Calculated properties

Formula & Space group & System & Method & Result \\
\hline
LiZn2ScS4 & R3m & - & DFT-HSE06 & calculated bandgap energy 2.46 eV \\
CuZnMnGaO4 & I-4 & - & r2SCAN+U & B0 134 GPa \\
Sr7Nb5O18 & P2_1/c & - & DFT-PBEsol & E_f -2.93 eV per atom \\
Hg2XeF6 & Cmce & - & G₀W₀@r2SCAN & minimum direct gap from r²SCAN-based G₀W₀ 3.50 eV; lowest direct bandgap relative to the fundamental bandgap (one-shot GW from r2SCAN) 0.00 eV \\
Y3Si6N11 & P4bm & - & DFT-r2SCAN & modulus of elasticity in shear 102 GPa; Young modulus 251 GPa \\
GeNb2O5 & P1 & - & DFT-r2SCAN & mass per unit volume 4.72 g/cm3; energy above the convex hull of competing phases 43 meV/atom; energy of cohesion 6.35 eV per atom; electronic DOS g(EF) 0.04 per eV per atom \\
Zn4SiN4 & Cmcm & - & DFT-r2SCAN & mass per unit volume 5.93 g/cm3; energy above the convex hull of competing phases 102 meV/atom; energy of cohesion 3.65 eV per atom \\
La2NbO5 & C2/m & no spin & DFT-r2SCAN & mass per unit volume 6.00 g/cm3; energy of cohesion 6.98 eV per atom; electronic DOS g(EF) 0.103 per eV per atom \\